Computed values

ordered SrS<sub>0.25</sub>Se<sub>0.75</sub> (P4/mmm) was studied in r²SCAN, where its static dielectric constant equals 10.7.
Within r²SCAN, AsK<sub>3</sub>O<sub>9</sub>Ta<sub>2</sub> (P-3m1) is found to have a static dielectric constant of 45.7.
Within PBEsol, AcHgIO<sub>6</sub> (P312) (+3% biaxial strain in the (0001) plane, other dimensions held) (remark: doubtful) is found to have a static dielectric constant of 18.8.
Within r²SCAN, Cd<sub>2</sub>MgS<sub>6</sub>Zn<sub>3</sub> (P1) is found to have a static dielectric constant of 8.4.
Within r²SCAN+D4, AlBaGaS<sub>4</sub> (P4/nbm) is found to have a static dielectric constant of 7.8.
Be2HgZnTe4 (Pmm2) was studied in PBEsol, where its static dielectric constant equals 12.5.
Within PBEsol, CdN<sub>6</sub> (C2) (+1.2% uniaxial strain along [100]) is found to have a static dielectric constant of 8.0.
Within PBEsol, wolframite-type NbO<sub>4</sub>Sc (P2/c) is found to have a static dielectric constant of 26.6.
MgZn3S3Se (Cm) was studied in PBEsol, where its static dielectric constant equals 8.7.
InS<sub>6</sub>Y<sub>3</sub> (R3) was studied in PBEsol, where its static dielectric constant equals 17.9.
Bi<sub>2</sub>Ca<sub>3</sub>H<sub>3</sub>SbZn<sub>3</sub> (R3) was studied in r²SCAN, where its static dielectric constant equals 23.8.
CaCdOS (P6<sub>3</sub>mc) was studied in SG4, where its static dielectric constant equals 11.4.
AlGa3P4 (Amm2) was studied in PBEsol, where its static dielectric constant equals 11.6.
F<sub>5</sub>Fr<sub>2</sub>NbO (I4mm) (-1.5% uniaxial strain along [100]) was studied in r²SCAN, where its static dielectric constant equals 6.3.
MgHgCdS3 (Imm2) was studied in PBEsol (remark: doubtful), where its static dielectric constant equals 11.4.
Within PBEsol, C<sub>4</sub>Si<sub>3</sub>Ti (Pmm2) (+0.5% biaxial strain in the (001) plane) is found to have a static dielectric constant of 15.1.
GaPS2Se2 (P1) was studied in PBEsol, where its static dielectric constant equals 10.0.
BiS<sub>2</sub> (P-1) was studied in r²SCAN, where its static dielectric constant equals 43.1.
Within r²SCAN+D3(BJ), La<sub>2</sub>LuO<sub>6</sub>Y (P-6m2) is found to have a static dielectric constant of 13.5.
Cs2CaCd2Se4 (C2/m) was studied in r²SCAN+D3(BJ)-ATM, where its static dielectric constant equals 10.1.
Within r²SCAN, CF<sub>2</sub>Y<sub>2</sub> (P-3m1) is found to have a static dielectric constant of 25.2.
LiNa<sub>2</sub>NbS<sub>4</sub> (P-42m) was studied in PBEsol, where its static dielectric constant equals 3.5.
Within r²SCAN, Cu2ZnSiS4 (Pc) (+1.5% biaxial strain in the (001) plane) is found to have a static dielectric constant of 8.9.
BaN<sub>2</sub>Zr (P4/nmm) (at 12 GPa) was studied in r²SCAN, where its static dielectric constant equals 23.2.
AgO<sub>2</sub>Sr (C2/m) (+2.4% uniaxial strain along [001]) was studied in r²SCAN (remark: doubtful), where its static dielectric constant equals 17.2.
ordered Si<sub>0.75</sub>Ge<sub>0.25</sub>N (Pm) was studied in r²SCAN, where its static dielectric constant equals 8.2.
GaHKP (P3m1) was studied in PBEsol, where its static dielectric constant equals 10.0.
Na<sub>2</sub>Rb<sub>2</sub>S<sub>3</sub>SeZr (P1) was studied in r²SCAN, where its static dielectric constant equals 5.9.
Al<sub>2</sub>Se<sub>4</sub>Te (I4/m) was studied in PBEsol+D3(BJ), where its static dielectric constant equals 17.7.
KLiO<sub>4</sub>Zn<sub>3</sub> (Cm) was studied in PBEsol, where its static dielectric constant equals 11.4.
Within PBEsol, Al<sub>2</sub>As<sub>4</sub>BGa (Pmm2) (remark: doubtful) is found to have a static dielectric constant of 13.4.
Within PBEsol, BiKS<sub>2</sub> (P-3m1) is found to have a static dielectric constant of 35.2.